DFT results

IrMoRuW (space group Pmmm), neutral Ir vacancy defect (Vac_Ir), 32-atom supercell, elemental reference states by SG4 (remark: doubtful: it includes the strain energy of another functional's geometry) => energy of formation 4.16 eV
KTiPSe5 (space group P-1), neutral P-on-Se antisite (site 4 of 4), 32-atom cell, from the pure elements by r2SCAN meta-GGA => energy of formation 1.74 eV
W3Mo3Ru7 (space group R3m), neutral Mo vacancy (next to 2 Mo and 6 Ru), 52-atom cell, from the pure elements by PET-OMat-S (machine-learned potential) => energy of formation 2.89 eV
CdHgSe3Zn (space group P1), neutral Zn vacancy defect (Vac_Zn) (site 1 of 2), 24-atom supercell, elemental reference states by SevenNet-0 (machine-learned potential) => energy of formation 2.16 eV